When MgCd2OsO6 (space group P21/c) is calculated with r²SCAN, the modulus of the Os atomic spin moment with SO coupling is 0.78 Bohr magnetons.
When YbOBr (ytterbium oxybromide) (space group P4/nmm, #129) is calculated with r²SCAN+rVV10, the modulus of the Yb atomic spin moment with SO coupling is 0.83 Bohr magnetons and the net spin magnetisation including spin-orbit coupling is 0.91 μB per formula unit.
We ran r²SCAN+U on CaCu3Ga2Sb2O12 (space group Pn-3, #201) and found that its modulus of the Cu atomic spin moment with SO coupling is 0.70 Bohr magnetons and its net spin magnetisation including spin-orbit coupling is 2.99 μB per formula unit.
When Y2FeAuC (space group P4/mmm, #123) is calculated with r²SCAN, the modulus of the Fe atomic spin moment with SO coupling is 2.04 Bohr magnetons.
We ran r²SCAN on RbRa4O5 (space group C2/m, #12) and found that its modulus of the O atomic spin moment with SO coupling is 0.17 Bohr magnetons and its net spin magnetisation including spin-orbit coupling is 0.86 μB per formula unit.
We ran r²SCAN+rVV10 on Cs3Bi2UTe6 (space group C2/m, #12) and found that its modulus of the U atomic spin moment with SO coupling is 2.64 Bohr magnetons.
We ran r²SCAN on TaNbCrFe (space group P4mm) and found that its modulus of the Ta atomic spin moment with SO coupling is 0.27 Bohr magnetons, its modulus of the Nb atomic spin moment with SO coupling is 0.33 Bohr magnetons, its modulus of the Cr atomic spin moment with SO coupling is 0.45 Bohr magnetons, its modulus of the Fe atomic spin moment with SO coupling is 1.68 Bohr magnetons and its net spin magnetisation including spin-orbit coupling is 1.07 μB per formula unit.
We ran r²SCAN on Rh6PtSn (space group C2/m) and found that its modulus of the Rh atomic spin moment with SO coupling is 0.15 Bohr magnetons and its net spin magnetisation including spin-orbit coupling is 0.98 μB per formula unit.